Simulation summary

Within r2SCAN, Na₂PbNpO₆ (#14) is found to have a NN Np–O separation of 2.05 angstrom, a NN Pb–O separation of 2.16 angstrom and a NN Na–O separation of 2.36 angstrom.
Within r2SCAN, Ca₄RhCu (#15) is found to have a NN Ca–Rh separation of 2.87 angstrom and a NN Ca–Cu separation of 2.97 angstrom.
AlGe (#2) was studied in r2SCAN, where its NN Al–Ge separation equals 2.49 angstrom.
titanium tritelluride (#11) was studied in r2SCAN+rVV10, where its nearest-neighbour Te–Te distance equals 2.80 angstrom and its NN Ti–Te separation equals 2.82 angstrom.
cesium zinc borate fluoride (#155) was studied in r2SCAN, where its NN B–O separation equals 1.37 angstrom, its NN Zn–F separation equals 1.87 angstrom and its NN Cs–F separation equals 3.07 angstrom.
Within r2SCAN+rVV10, C₂₆H₃₄N₄ (#2) is found to have a NN C–H separation of 1.08 angstrom, a nearest-neighbour C–C distance of 1.37 angstrom and a NN C–N separation of 1.45 angstrom.
Within r2SCAN, Pd6Ga2P (P-62m) is found to have a NN Pd–P separation of 2.39 angstrom and a NN Pd–Ga separation of 2.55 angstrom.
Ca₄Nb₂O₉ (#14) was studied in r2SCAN, where its NN Nb–O separation equals 1.89 angstrom and its NN Ca–O separation equals 2.25 angstrom.
Ba₂PtGaN (#11) was studied in r2SCAN+rVV10, where its NN Ga–N separation equals 1.92 angstrom, its NN Pt–Ga separation equals 2.49 angstrom and its NN Ba–N separation equals 2.59 angstrom.
Within r2SCAN+rVV10, AgInI₂ (#12) is found to have a NN Ag–I separation of 2.84 angstrom and a NN In–I separation of 3.32 angstrom.
Within r2SCAN, Er₃Pd₇P₄ (#12) is found to have a NN Pd–P separation of 2.42 angstrom and a NN Er–P separation of 2.91 angstrom.
RbCd4As2P (R-3m) was studied in r2SCAN+rVV10, where its NN Cd–As separation equals 2.64 angstrom, its NN Cd–P separation equals 2.78 angstrom and its NN Rb–As separation equals 3.49 angstrom.